a-Si0.75Zr0.25OxNy (N/(N+O) = 0.14) by r²SCAN+rVV10 (remark: a learned potential made the glass; this method failed its lab check; its conductivities tend to be low) -> Allen-Feldman thermal conductivity at 600 K 1.01 W/mK
amorphous HfO2-Al2O3-La2O3-ZrO2 (molar ratio 52.8:13.8:11.9:21.4) by r²SCAN+rVV10 (remark: a learned potential made the glass; this method failed its lab check; its conductivities tend to be low) -> Allen-Feldman thermal conductivity at 600 K 0.981 W/mK
a-Ge28Sb36Se36 by r²SCAN+rVV10 (remark: a learned potential made the glass; this method failed its lab check; its conductivities tend to be low) -> Allen-Feldman thermal conductivity at 600 K 0.164 W/mK
a-Zn0.62In0.24Ga0.14O1.19 by r²SCAN+rVV10 (remark: a learned potential made the glass; this method failed its lab check; its conductivities tend to be low) -> Allen-Feldman thermal conductivity at 100 K 0.467 W/mK, Allen-Feldman thermal conductivity at 150 K 0.597 W/mK, Allen-Feldman thermal conductivity at 200 K 0.682 W/mK, Allen-Feldman thermal conductivity at 250 K 0.740 W/mK, Allen-Feldman thermal conductivity at 400 K 0.826 W/mK, Allen-Feldman thermal conductivity at 500 K 0.851 W/mK
a-Ge30Se48Te22 by r²SCAN+rVV10 (remark: a learned potential made the glass; this method failed its lab check; its conductivities tend to be low) -> Allen-Feldman thermal conductivity at 100 K 0.120 W/mK, Allen-Feldman thermal conductivity at 150 K 0.126 W/mK, Allen-Feldman thermal conductivity at 200 K 0.129 W/mK, Allen-Feldman thermal conductivity at 250 K 0.131 W/mK, Allen-Feldman thermal conductivity at 400 K 0.133 W/mK, Allen-Feldman thermal conductivity at 500 K 0.133 W/mK
a-Ta0.6Ba0.2La0.1Si0.1O2.05 by r²SCAN+rVV10 (remark: a learned potential made the glass; this method failed its lab check; its conductivities tend to be low) -> Allen-Feldman thermal conductivity at 100 K 0.316 W/mK, Allen-Feldman thermal conductivity at 150 K 0.409 W/mK, Allen-Feldman thermal conductivity at 200 K 0.476 W/mK, Allen-Feldman thermal conductivity at 250 K 0.526 W/mK, Allen-Feldman thermal conductivity at 400 K 0.611 W/mK, Allen-Feldman thermal conductivity at 500 K 0.639 W/mK
a-Sn0.78Al0.22O1.89 by r²SCAN+rVV10 (remark: a learned potential made the glass; this method failed its lab check; its conductivities tend to be low) -> Allen-Feldman thermal conductivity at 100 K 0.417 W/mK, Allen-Feldman thermal conductivity at 150 K 0.572 W/mK, Allen-Feldman thermal conductivity at 200 K 0.684 W/mK, Allen-Feldman thermal conductivity at 250 K 0.764 W/mK, Allen-Feldman thermal conductivity at 400 K 0.894 W/mK, Allen-Feldman thermal conductivity at 500 K 0.935 W/mK
a-C0.74H0.26 (2.630 g/cc) by r²SCAN+rVV10 (remark: a learned potential made the glass; the glass is under strong stress; this method failed its lab check; its conductivities tend to be low) -> Allen-Feldman thermal conductivity at 600 K 2.68 W/mK
a-Ge10S33Se57 by r²SCAN+rVV10 (remark: a learned potential made the glass; this method failed its lab check; its conductivities tend to be low) -> Allen-Feldman thermal conductivity at 100 K 0.118 W/mK, Allen-Feldman thermal conductivity at 150 K 0.123 W/mK, Allen-Feldman thermal conductivity at 200 K 0.125 W/mK, Allen-Feldman thermal conductivity at 250 K 0.126 W/mK, Allen-Feldman thermal conductivity at 400 K 0.128 W/mK, Allen-Feldman thermal conductivity at 500 K 0.128 W/mK
amorphous Si43N29H28 at 2.331 g/cm³ by r²SCAN+rVV10 (remark: a learned potential made the glass; this method failed its lab check; its conductivities tend to be low) -> Allen-Feldman thermal conductivity at 100 K 0.360 W/mK, Allen-Feldman thermal conductivity at 150 K 0.518 W/mK, Allen-Feldman thermal conductivity at 200 K 0.629 W/mK, Allen-Feldman thermal conductivity at 250 K 0.709 W/mK, Allen-Feldman thermal conductivity at 400 K 0.848 W/mK, Allen-Feldman thermal conductivity at 500 K 0.895 W/mK
a-Al0.76Zr0.24OxNy (N/(N+O) = 0.4) by r²SCAN+rVV10 (remark: a learned potential made the glass; this method failed its lab check; its conductivities tend to be low) -> Allen-Feldman thermal conductivity at 600 K 1.44 W/mK
a-Ta0.5Nb0.3Bi0.2O2.3 by r²SCAN+rVV10 (remark: a learned potential made the glass; this method failed its lab check; its conductivities tend to be low) -> Allen-Feldman thermal conductivity at 100 K 0.327 W/mK, Allen-Feldman thermal conductivity at 150 K 0.436 W/mK, Allen-Feldman thermal conductivity at 200 K 0.514 W/mK, Allen-Feldman thermal conductivity at 250 K 0.571 W/mK, Allen-Feldman thermal conductivity at 400 K 0.668 W/mK, Allen-Feldman thermal conductivity at 500 K 0.700 W/mK
a-Sn0.68Al0.18In0.14O1.84 by r²SCAN+rVV10 (remark: a learned potential made the glass; this method failed its lab check; its conductivities tend to be low) -> Allen-Feldman thermal conductivity at 600 K 0.935 W/mK
a-Si0.64La0.22Mg0.08K0.06O1.72 by r²SCAN+rVV10 (remark: a learned potential made the glass; this method failed its lab check; its conductivities tend to be low) -> Allen-Feldman thermal conductivity at 100 K 0.361 W/mK, Allen-Feldman thermal conductivity at 150 K 0.484 W/mK, Allen-Feldman thermal conductivity at 200 K 0.568 W/mK, Allen-Feldman thermal conductivity at 250 K 0.629 W/mK, Allen-Feldman thermal conductivity at 400 K 0.737 W/mK, Allen-Feldman thermal conductivity at 500 K 0.776 W/mK
a-In0.46Al0.35Sn0.11Zn0.08O1.515 by r²SCAN+rVV10 (remark: a learned potential made the glass; this method failed its lab check; its conductivities tend to be low) -> Allen-Feldman thermal conductivity at 100 K 0.409 W/mK, Allen-Feldman thermal conductivity at 150 K 0.555 W/mK, Allen-Feldman thermal conductivity at 200 K 0.661 W/mK, Allen-Feldman thermal conductivity at 250 K 0.736 W/mK, Allen-Feldman thermal conductivity at 400 K 0.856 W/mK, Allen-Feldman thermal conductivity at 500 K 0.893 W/mK
a-Zn0.75Si0.25O1.25 by r²SCAN+rVV10 (remark: a learned potential made the glass; this method failed its lab check; its conductivities tend to be low) -> Allen-Feldman thermal conductivity at 100 K 0.422 W/mK, Allen-Feldman thermal conductivity at 150 K 0.531 W/mK, Allen-Feldman thermal conductivity at 200 K 0.600 W/mK, Allen-Feldman thermal conductivity at 250 K 0.646 W/mK, Allen-Feldman thermal conductivity at 400 K 0.722 W/mK, Allen-Feldman thermal conductivity at 500 K 0.746 W/mK
amorphous Ta50Ba30Al20 oxide by r²SCAN+rVV10 (remark: a learned potential made the glass; this method failed its lab check; its conductivities tend to be low) -> Allen-Feldman thermal conductivity at 600 K 0.627 W/mK
a-Ge44Se35Te21 by r²SCAN+rVV10 (remark: a learned potential made the glass; this method failed its lab check; its conductivities tend to be low) -> Allen-Feldman thermal conductivity at 600 K 0.171 W/mK
amorphous Ga34In33Zn33 oxide by r²SCAN+rVV10 (remark: a learned potential made the glass; this method failed its lab check; its conductivities tend to be low) -> Allen-Feldman thermal conductivity at 100 K 0.453 W/mK, Allen-Feldman thermal conductivity at 150 K 0.586 W/mK, Allen-Feldman thermal conductivity at 200 K 0.675 W/mK, Allen-Feldman thermal conductivity at 250 K 0.736 W/mK, Allen-Feldman thermal conductivity at 400 K 0.829 W/mK, Allen-Feldman thermal conductivity at 500 K 0.856 W/mK
a-Ge22Sb39Se39 by r²SCAN+rVV10 (remark: a learned potential made the glass; this method failed its lab check; its conductivities tend to be low) -> Allen-Feldman thermal conductivity at 100 K 0.142 W/mK, Allen-Feldman thermal conductivity at 150 K 0.149 W/mK, Allen-Feldman thermal conductivity at 200 K 0.152 W/mK, Allen-Feldman thermal conductivity at 250 K 0.154 W/mK, Allen-Feldman thermal conductivity at 400 K 0.155 W/mK, Allen-Feldman thermal conductivity at 500 K 0.156 W/mK
a-Ge31Sb37Se32 by r²SCAN+rVV10 (remark: a learned potential made the glass; this method failed its lab check; its conductivities tend to be low) -> Allen-Feldman thermal conductivity at 100 K 0.156 W/mK, Allen-Feldman thermal conductivity at 150 K 0.164 W/mK, Allen-Feldman thermal conductivity at 200 K 0.167 W/mK, Allen-Feldman thermal conductivity at 250 K 0.169 W/mK, Allen-Feldman thermal conductivity at 400 K 0.170 W/mK, Allen-Feldman thermal conductivity at 500 K 0.171 W/mK
a-C0.7Si0.23H0.07 (2.629 g/cc) by r²SCAN+rVV10 (remark: a learned potential made the glass; this method failed its lab check; its conductivities tend to be low) -> Allen-Feldman thermal conductivity at 100 K 0.404 W/mK, Allen-Feldman thermal conductivity at 150 K 0.658 W/mK, Allen-Feldman thermal conductivity at 200 K 0.862 W/mK, Allen-Feldman thermal conductivity at 250 K 1.02 W/mK, Allen-Feldman thermal conductivity at 400 K 1.30 W/mK, Allen-Feldman thermal conductivity at 500 K 1.40 W/mK
a-Y0.76Zr0.17Si0.07O1.62 by r²SCAN+rVV10 (remark: a learned potential made the glass; this method failed its lab check; its conductivities tend to be low) -> Allen-Feldman thermal conductivity at 100 K 0.488 W/mK, Allen-Feldman thermal conductivity at 150 K 0.668 W/mK, Allen-Feldman thermal conductivity at 200 K 0.787 W/mK, Allen-Feldman thermal conductivity at 250 K 0.865 W/mK, Allen-Feldman thermal conductivity at 400 K 0.978 W/mK, Allen-Feldman thermal conductivity at 500 K 1.01 W/mK
a-Se0.8Ge0.1Te0.1 by r²SCAN+rVV10 (remark: a learned potential made the glass; this method failed its lab check; its conductivities tend to be low) -> Allen-Feldman thermal conductivity at 600 K 0.129 W/mK
a-As49Ge21S10Te20 by r²SCAN+rVV10 (remark: a learned potential made the glass; this method failed its lab check; its conductivities tend to be low) -> Allen-Feldman thermal conductivity at 600 K 0.161 W/mK
a-Sn0.6In0.26Ga0.14O1.8 by r²SCAN+rVV10 (remark: a learned potential made the glass; this method failed its lab check; its conductivities tend to be low) -> Allen-Feldman thermal conductivity at 600 K 0.939 W/mK
amorphous Si78C22 at 2.515 g/cm³ by r²SCAN+rVV10 (remark: a learned potential made the glass; this method failed its lab check; its conductivities tend to be low) -> Allen-Feldman thermal conductivity at 100 K 0.403 W/mK, Allen-Feldman thermal conductivity at 150 K 0.566 W/mK, Allen-Feldman thermal conductivity at 200 K 0.665 W/mK, Allen-Feldman thermal conductivity at 250 K 0.726 W/mK, Allen-Feldman thermal conductivity at 400 K 0.810 W/mK, Allen-Feldman thermal conductivity at 500 K 0.833 W/mK
a-Hf0.9Lu0.1OxNy (N/(N+O) = 0.5) by r²SCAN+rVV10 (remark: a learned potential made the glass; this method failed its lab check; its conductivities tend to be low) -> Allen-Feldman thermal conductivity at 600 K 0.972 W/mK
a-Si0.51B0.37P0.12O1.875 by r²SCAN+rVV10 (remark: a learned potential made the glass; this method failed its lab check; its conductivities tend to be low) -> Allen-Feldman thermal conductivity at 600 K 0.955 W/mK
a-In0.43Ga0.37Al0.13Zn0.07O1.465 by r²SCAN+rVV10 (remark: a learned potential made the glass; this method failed its lab check; its conductivities tend to be low) -> Allen-Feldman thermal conductivity at 100 K 0.432 W/mK, Allen-Feldman thermal conductivity at 150 K 0.571 W/mK, Allen-Feldman thermal conductivity at 200 K 0.667 W/mK, Allen-Feldman thermal conductivity at 250 K 0.733 W/mK, Allen-Feldman thermal conductivity at 400 K 0.838 W/mK, Allen-Feldman thermal conductivity at 500 K 0.870 W/mK
a-Sb25Se54Te21 by r²SCAN+rVV10 (remark: a learned potential made the glass; this method failed its lab check; its conductivities tend to be low) -> Allen-Feldman thermal conductivity at 100 K 0.156 W/mK, Allen-Feldman thermal conductivity at 150 K 0.164 W/mK, Allen-Feldman thermal conductivity at 200 K 0.167 W/mK, Allen-Feldman thermal conductivity at 250 K 0.169 W/mK, Allen-Feldman thermal conductivity at 400 K 0.171 W/mK, Allen-Feldman thermal conductivity at 500 K 0.171 W/mK
a-Al0.46Ta0.38Hf0.16O1.96 by r²SCAN+rVV10 (remark: a learned potential made the glass; this method failed its lab check; its conductivities tend to be low) -> Allen-Feldman thermal conductivity at 100 K 0.362 W/mK, Allen-Feldman thermal conductivity at 150 K 0.519 W/mK, Allen-Feldman thermal conductivity at 200 K 0.641 W/mK, Allen-Feldman thermal conductivity at 250 K 0.735 W/mK, Allen-Feldman thermal conductivity at 400 K 0.897 W/mK, Allen-Feldman thermal conductivity at 500 K 0.951 W/mK